Crystal & Space group & System & Method & r2SCAN BTE 4ph share of heat-carrying phonon scattering at T = 300 K [%] & Mean free path above which phonons carry half of the heat at 300 K (Boltzmann transport, r²SCAN) [nm] \\
\hline
SrTeS3 & P212121 & temperature: 300 & DFT-r2SCAN & 12 & 7.2 \\